Simulation summary

We ran PET-OMAD-S (machine-learned potential) on V_Sb⁰ in InGaSbBi (R3m) (28-site supercell, all Δμ = 0 relative to the elemental phases) and found that its energy of formation is 1.30 eV.